At the r2SCAN level, Ba₃CaMg₂Sn₃ in P4/nmm, #129 shows a formation energy of -0.72 eV per atom. According to r2SCAN, Nb₂Ni₃Si in P4₃32, #212 has a formation energy of -0.49 eV per atom. At the r²SCAN+rVV10 level, LiBC in I4/mcm shows a formation energy of -0.12 eV per atom. According to r²SCAN+rVV10, Ca₃Mg₃Te₂O₁₂ in P1, #1 has a formation energy of -2.53 eV per atom. According to r2SCAN, TiV₂WO₁₀ in Pc, #7 has a formation energy of -2.62 eV per atom. According to r2SCAN, Nb4MoGe3 in I4/mcm has a formation energy of -0.49 eV per atom. According to r2SCAN, ZrPb2 in I4/mcm has a formation energy of -0.16 eV per atom. At the HSE06 level, Li₁₂OsMo₅O₂₄ in P1, #1 shows a formation energy of -2.06 eV per atom. At the HSE06+D3 level, Sb₂TeSe₂ in Pnma, #62 shows a formation energy of -0.21 eV per atom. According to r²SCAN0, Al₂HfO₅ in Cmcm, #63 has a formation energy of -3.47 eV per atom. At the r²SCAN+rVV10 level, RbY₃Te₈ in P2₁/c, #14 shows a formation energy of -1.27 eV per atom. According to r2SCAN, Cs3ScAs2 in Ibam has a formation energy of -0.85 eV per atom. According to revTPSS, YHf₅S₈ in Cm, #8 has a formation energy of -1.65 eV per atom. At the r2SCAN level, Gd3Mg2Si3O11N in I-4 shows a formation energy of -3.19 eV per atom. At the r2SCAN level, Hf16Ni31HgAl16 in Cm shows a formation energy of -0.60 eV per atom. According to HSEsol, RbCd₁₈Zn₁₇Se₃₅Cl in Pm, #6 has a formation energy of -0.79 eV per atom. According to r²SCAN+U, TiV₂MoO₁₀ in Pmn2₁, #31 has a formation energy of -2.40 eV per atom. At the r²SCAN+rVV10 level, Ti4S9 in R-3m shows a formation energy of -1.26 eV per atom. According to r2SCAN, Mg₃SnN in Pm-3m, #221 has a formation energy of -0.49 eV per atom. According to r2SCAN, CsNa₄Ca₂Lu₉O₁₈ in C2/m, #12 has a formation energy of -3.25 eV per atom. At the HSE06 level, ScZnPO in R-3m shows a formation energy of -1.84 eV per atom. At the r²SCANh level, Zn15PbGe8Si8As32 in P-4 (no spin) shows a formation energy of -0.23 eV per atom. At the r2SCAN level, CsTi₆Ru₈Os₈Al₈As₂ in P4/mmm, #123 shows a formation energy of -0.62 eV per atom. At the r2SCAN level, Sc₆V₂₆C₂₇ in Pm-3m, #221 shows a formation energy of -0.55 eV per atom. At the r2SCAN level, Ti₆Hg₇N₃ in R-3m, #166 shows a formation energy of -0.83 eV per atom. At the r2SCAN level, Ir₆In₂PbB₃ in P-62m, #189 shows a formation energy of -0.21 eV per atom. According to r2SCAN, La₂SiSb in Cmcm, #63 has a formation energy of -1.07 eV per atom. According to r²SCAN+U, Cs₃Mo₂O₈ in C2/c, #15 has a formation energy of -2.01 eV per atom. At the r2SCAN level, HfFe₂Be₃ in P6/mmm, #191 shows a formation energy of -0.11 eV per atom. According to r2SCAN, Zn₂Ga₇As₉ in Imm2, #44 has a formation energy of -0.36 eV per atom. According to r²SCAN+rVV10, RbLi₂Bi₃Se₆ in C2/m, #12 has a formation energy of -0.83 eV per atom. At the r2SCAN level, ThCoSi₃ in I4mm, #107 shows a formation energy of -0.64 eV per atom.